First-principles data

* HfCp(NMe2)3 adsorbed on hydroxylated rutile SnO2(110), with 4.7 terminal OH and 4.7 bridging OH per nm², molecular adsorption, coverage 0.78 nm⁻²: RPBE-D3//r²SCAN+rVV10 (remark: not checked against measurements; the gap nearly closes, so it's sensitive to the cell and method; depends on the slab's thickness; at best metastable, as a reacted form is lower in r2SCAN+rVV10) energy of adsorption, negative when adsorption is favorable -0.90 eV
* amorphous Al2O3 with 7.2×10¹⁴ OH/cm², 2,2,6,6-tetramethyl-3,5-heptanedione (enol) adsorbed, 2.22 nm² surface unit cell, gas-phase pressure of 10 Pa: transition-state theory on optB88-vdW//r²SCAN+rVV10 (remark: not checked against measurements; one patch of a glass that a learned potential made; the slab has a lower form) log10 of the equilibrium fractional coverage by the intact molecule at 250 °C, ignoring reactions -0.4
* o-phase Hf0.5Zr0.5O2 MIM stack with TiN(111) as both electrodes, Zr atom (bonded to 5 O at 2.10 to 2.29 Å; 2.5 Å into the orthorhombic Hf0.5Zr0.5O2 from the electrode's outer plane that the polarization points towards) in a stack: r²SCAN ΔSCF (remark: atoms' shifts narrowly missed their lab check; one small model of the interface; the stack's own moments are left out; a final state screened by an electron from the metal, up to 1 eV under the poorly screened one; the oxide's binding energies are probably too high) Zr 3d binding-energy shift from gaseous ZrF4 (Fermi-level reference for the solid, vacuum-level reference for the gas) -10.83 eV
* a shorted capacitor of wurtzite AlN (0001) between W(110) electrodes, 12 cation planes thick, bcc W strained to fit the film, abrupt single-domain model, planes counted from the interface that the polarization points away from: r²SCAN+rVV10 (remark: not checked against measurements) mean net Bader charge on the cations of cation layer 7 2.40 e, mean net Bader charge on the cations of cation layer 8 2.40 e, mean net Bader charge on the cations of cation layer 9 2.40 e, mean net Bader charge on the cations of cation layer 10 2.40 e, mean net Bader charge on the cations of cation layer 11 2.39 e, mean net Bader charge on the cations of cation layer 12 2.20 e
* interstitial H near the interface of pseudomorphic Al0.25Ga0.75N on GaN(0001), 2.5 Å into the GaN from interface 2, the N face, (000-1), of GaN against Al0.25Ga0.75N, bonded to 1 N at charge +1, bonded to 3 Ga at charge -1: DFT-HSE06 (remark: one site in one model; one charge is only metastable; this method missed its lab check; includes rebonding) defect level above the GaN VBM for a change of charge from 0 to +1 with atoms frozen in the initial-state geometry 0.02 eV, lattice relaxation energy following the vertical 0 → +1 transition 3.70 eV, offset ΔQ of the potential energy minima in the configuration coordinate diagram, +1/0 7.0 amu^½ Å
* AlCl3 on O-precovered Pt(111) (quarter monolayer, fcc hollows, 2×2 periodicity), molecular adsorption, coverage 0.94 nm⁻²: rev-vdW-DF2 (remark: not checked against measurements) adsorption energy referenced to half a gas-phase Al2Cl6 molecule -1.14 eV
* reaction Ru(Me-amd)* → Ru(CH3NC(CH3)NCH2)* + H* on Ru(0001), Me-amd: N,N'-dimethylacetamidinate: RPBE//rev-vdW-DF2 (remark: this method puts whole depositions too far uphill) ΔE_rxn (species adsorbed separately) -0.53 eV
* amorphous InGaZnO4 (cooled at 270 K/ps), Zn atom (bonded to 4 O; 2.68 Å from the defect) at interstitial H (charge +1; as a hydroxyl; nearest metals Zn at 2.2 Å, Ga at 2.4 Å, Zn at 2.6 Å, Zn at 2.7 Å and In at 2.7 Å): DFT-r2SCAN (remark: not checked against measurements; a learned potential made the glass; without the cell's charged background, about 0.2 eV higher per unit of positive charge; with the core hole its sign may differ) initial-state ΔBE(Zn 1s) vs. the Zn mean in the defect-free film 0.16 eV, initial-state ΔBE(Zn 1s) vs. the same atom without the defect 0.10 eV
* amorphous HfO2 with 6.7×10¹⁴ OH/cm², reaction O-H* + Hf(NMe2)4 → O-Hf(NMe2)3* + HNMe2 (Hf(NMe2)4 = tetrakis(dimethylamido)hafnium) at a full inhibitor layer of ethanol (bound by EtOH + OH* → C2H5O* + H2O; 5.9 per nm²), less one molecule per cell,, 1.19 nm² surface unit cell, gas-phase pressure of 10 Pa: transition-state theory on rev-vdW-DF2//r²SCAN+rVV10 (remark: not checked against measurements; an unconfirmed saddle; one patch of a glass that a learned potential made; the separated products may be too high; with estimated vibrations) log10 of the net turnover frequency in s⁻¹ at 150 °C, neglecting competing reactions -11.8, log10 of the net turnover frequency in s⁻¹ at 250 °C, neglecting competing reactions -10.6, log10 of the net turnover frequency in s⁻¹ at 350 °C, neglecting competing reactions -10.0
* gaseous Fe(CO)3, name: tricarbonyliron: CCSD(T)//ωB97X-D3(BJ) (remark: a large triples correction; spin-contaminated) AIE 7.16 eV
* CuAl2(001) (θ phase, Al termination) with C on one top-plane Al site, C moves off-site on relaxation: r²SCAN+rVV10 on rescaled rev-vdW-DF2 geometries (remark: the same calculation in rev-vdW-DF2 missed its lab check on pure metals) ΔE_sub for C replacing Al, with μ(C) = E(CH4, gas) − 2 E(H2, gas) and μ(Al) = E(solid Al) per atom 3.17 eV, impurity segregation energy, E(this site) − E(same site type 4.7 Å deep) -0.59 eV
* amorphous SiO2 with 4.1×10¹⁴ OH/cm², reaction O-H* + BCl3 → O-BCl2* + HCl, lateral cell area: 1.45 nm²: r²SCAN+rVV10 (remark: one patch of a glass that a learned potential made; the slab has a lower form) newly formed B-O bond length in the product 1.35 Å